First-principles data

| Formula | Space group | Method | Calculated largest energy gap near the Fermi level [eV] | Calculated energy gap between occupied and unoccupied states [eV] |
|---|---|---|---|---|
| beta-CaB₂H₈ | P4₂/m | HSE | 6.495 | 6.495 |